Computed values

With a mean-field microkinetic model on rev-vdW-DF2 (worse than guessing on published processes), we obtain for the MoCp2H2/(CH3)3CNH2 thermal ALD process for Mo on Mo(110) (doses: 10 Pa for 2 s then 100 Pa for 10 s, with 5 s purges) (remark: this model missed its lab check; the model has no sink for the precursor's carbon, so any that stays limits growth; no growth of Mo, with solid C favoured; that may be false, as this functional puts deposition too far uphill) a net per-cycle Mo growth at 100 °C of 0.00 atoms/nm², a net per-cycle Mo growth at 200 °C of 0.00 atoms/nm², a net per-cycle Mo growth at 300 °C of 0.00 atoms/nm² and a net per-cycle Mo growth at 400 °C of 0.00 atoms/nm².